According to r2SCAN, LiDyO2 in P21/c (remark: 4f moments left out) has a magnetic moment per atom of 0.00 μB per atom.

According to HSE06+D3, tetragonal F1 Li2 Na1 S1 in No. 123 has a magnetic moment per atom of 0.00 μB per atom.